[GGA-PBEsol] BePb3S4 (beryllium lead sulfide) [C2/m]: mean distance from the Be site to its 6 nearest neighbours = 2.959 Å